MgAu5Cu4 (space group P4/mmm), (110) surface, 9.0 Å film
functional: DFT-r2SCAN
remark: doubtful
density of states within about 0.2 eV of the Fermi level: 0.245 states/eV per atom

Hf$_3$TaSe$_4$Te$_4$ (space group No. 8)
functional: r2SCAN+D3(BJ)
density of states within about 0.4 eV of the Fermi level: 0.322 states/eV per atom

silver thiophosphate (space group No. 31), vanadium incorporated on the P sublattice, 1 out of 4
functional: SevenNet-0 (machine-learned potential)
substitution energy: -1.52 eV

uranium arsenide (space group No. 225)
functional: DFT-r2SCAN
density of states within about 0.4 eV of the Fermi level: 1.272 states/eV per atom
spin polarisation near the Fermi level: 78.26 %
largest spin moment on one atom: 2.458 μB
expt.: ordered moment = 2.2 μB (for U)

zircon-type gadolinium vanadate
functional: vdW-DF2
largest spin moment on one atom: 6.758 μB

CaYPd$_6$ (space group No. 187), H$_\text{i}$[0], 24 atoms/cell
functional: DFT-PBEsol
density of states within about 0.4 eV of the Fermi level: 0.703 states/eV per atom

RbNaHgF$_6$ (space group No. 149)
functional: r2SCAN+SOC
remark: doubtful: the cells may differ in a second way, such as a distortion that only some of them made, so their differences needn't come from the stated change
theoretical band gap: 0.00 eV

Bi4STeSe4 (space group Cm)
functional: PET-MAD-S 1.6+D3(BJ) (machine-learned potential)
bulk modulus: 34 GPa